Computed values

Task: estimate the r2SCAN+rVV10 result for Ag₈PbMg₂₅In₆Te₄₀ (P4̄).
Answer: formation energy -0.72 eV/atom